Calculated properties

Ta4Nb2MoWCo4 in Amm2
functional: optPBE-vdW
remark: doubtful: it includes the strain energy of another functional's geometry
formation energy: -0.17 eV per atom